Simulation summary

* Zn₃BeTe₄ (space group P-43m), (111) in-plane biaxial strain of +0.75%: r²SCAN (remark: without LO-TO splitting) highest zone-center phonon frequency 410 cm-1
* Al₅PtMoTi (space group Pmm2): PBEsol lowest optical phonon at the zone centre (negative if imaginary) 99.25 cm⁻¹, electron-phonon coupling constant λ 0.679, electrons' mean free path at 300 K 3.313 nm
* Sn₂SiC (space group P3m1), under uniaxial strain of -1% in the [0001] direction: LDA (remark: doubtful) mean Fermi velocity 3.382 10⁵ m/s
* Al₃VZr₂ (space group R-3m), under uniaxial strain of +1.2% in the [0001] direction: HSE06 lowest optical phonon at the zone centre (negative if imaginary) 138.2 cm⁻¹
* In₂AuSrGe (space group I4mm): LDA density of states within about 0.2 eV of the Fermi level 0.245 states/eV per atom
* In₄NAs₃ (space group Pmm2), in the In₄NP₃ lattice: HSE03+SOC calculated band gap 0.00 eV
* ZrSn3S7Se (space group P3m1), +1.12% shear strain between [11-20] and [1-100]: LDA calculated band gap 0.52 eV
* Zr2SnS2Se4 (space group P3m1), +2.4% uniaxial strain along [11-20]: rVV10 (remark: without LO-TO splitting) highest zone-center phonon frequency 298 cm-1
* SnZnSc₂O₆ (space group R3), uniaxial strain ∥ [0001]: +2%, transverse dimensions constant: PBEsol energy relative to the unstrained cell 3.217 meV/atom, uniaxial stress, positive in tension 4.413 GPa
* SnGaKSeS₃ (space group P1): PBEsol volume 28.2 Å³/atom
* GaRhS (space group Pmn2₁), under uniaxial strain of +1% in the [010] direction: PBEsol volume 15.8 Å³/atom
* B2 AlPd (space group Pm-3m): HSE06 volume 14.2 Å³/atom
* ordered In₀.₆Al₀.₄P (space group I-4m2): PBEsol bulk modulus 75 GPa
* Tl₂CaBr₄ (space group C2/m): r²SCAN hole mass (harmonic mean over directions) 1.165 m_e
* Ag2MgGeTe4 (space group I-4): PET-MAD-S 1.6 (machine-learned potential) (remark: without LO-TO splitting) highest zone-center phonon frequency 255 cm-1
* PdMgO₃ (space group R-3): PET-OMat-S (machine-learned potential) lowest optical phonon at the zone centre (negative if imaginary) 221.4 cm⁻¹, mean lattice thermal conductivity at 300 K 18.23 W/(m K), lattice thermal conductivity across the c axis at 300 K 20.66 W/(m K), lattice thermal conductivity along the c axis at 300 K 13.36 W/(m K), mean lattice thermal conductivity at 300 K with a single isotope of each element 18.70 W/(m K)
* In2Ga2STe3 (space group P3m1), +3% biaxial strain in the (0001) plane, other dimensions held: r2SCAN+D3(BJ) (remark: without LO-TO splitting) highest zone-center phonon frequency 275 cm-1
* Sc₃LuN₂O₃ (space group Cm): PBEsol transverse speed of sound in a polycrystal 3.744 km/s, elastic Debye temperature 533.1 K
* ordered AlP₀.₂₅Sb₀.₇₅ (space group I-42m): DD-RSH-CAM calculated band gap 1.65 eV
* Os₂YGeAs (space group I4mm): r²SCAN density of states within about 0.2 eV of the Fermi level 0.357 states/eV per atom
* silica (SiO₂) (space group P2₁/c), (001) in-plane biaxial strain of -2.4%: PBEsol static dielectric constant 4.2; vs observed: unstrained SiO2 (amorphous, fused quartz): static permittivity 3.9 (at 1 MHz)
* Zn₄VTi (space group F-43m): r2SCAN-L (remark: not the ground state) density of states within about 0.2 eV of the Fermi level 0.705 states/eV per atom, spin polarisation near the Fermi level -61.91 %
* SnInCu (space group Ima2): HSE06 (remark: without LO-TO splitting) highest zone-center phonon frequency 150 cm-1
* RuPt (space group P4/mmm), +1.8% shear strain between [100] and [001]: LDA (remark: without LO-TO splitting) highest zone-center phonon frequency 219 cm-1